| Formula | Functional | Valence offset (film less substrate) [eV] | Conduction offset (film less substrate) [eV] |
|---|---|---|---|
| monoclinic indium niobate (110)/cubic germanium telluride (110) heterojunction, fit 2 | r2SCAN+rVV10 with HSE06 band edges | -3.94 | 0.644 |
| hexagonal molybdenum ditelluride (0001)/trigonal MgO$_{2}$H$_{2}$(0001) heterojunction | r2SCAN+rVV10 with HSE06 band edges | 0.532 | -4.80 |
| trigonal magnesium bromide (0001)/cubic gallium arsenide (111)A heterojunction, fit 2 | r2SCAN+rVV10 with HSE06 band edges | -3.87 | 0.285 |
| tetragonal zinc fluoride (110)/tetragonal HgCdTe$_{2}$(100) [zincblende (110)] heterojunction, fit 3 | r2SCAN+rVV10 with HSE06 band edges | -4.33 | 1.39 |
| matlockite-type lead fluorobromide (001)/hexagonal molybdenum diselenide (0001) heterojunction | r2SCAN+rVV10 with HSE06 band edges | -2.23 | -0.374 |
| monoclinic zirconium trisulfide (001)/trigonal zirconium disulfide (0001) heterojunction | r2SCAN+rVV10 with HSE06 band edges | 0.0586 | 0.354 |
| P-4m2 InGaAs2(100) [zincblende (110)] on C2/m Ga4GeO8(001) | r2SCAN+rVV10 with HSE06 band edges | 3.39 | -0.295 |
| cubic lead selenide (100)/tetragonal lanthanum copper oxysulfide (001) heterojunction | r2SCAN+rVV10 with HSE06 band edges | 0.169 | -2.38 |